When the Si2H6* + Cl* → SiH3SiH2* + HCl* step on the (100) surface of CoSi, Co/Si-terminated and precovered with 8.5 Cl per nm² (supercell area of 1.17 nm²) is calculated with rev-vdW-DF2 (remark: this method missed its lab check on clean surfaces' barriers; the surface itself rearranges; it may split as it lands; the layer rearranges into a higher form than its reference, and a lower one may exist), the activation energy relative to the separately adsorbed reactants is 1.58 eV.

We ran HSE06 on Nb at the Dy position in cubic dysprosium oxide (site 8a, first coordination shell 6 × O, average site–O distance 2.28 Å) and found that its luminescence band width at 300 K for capture of a hole by the defect with charge +1 is 0.69 eV.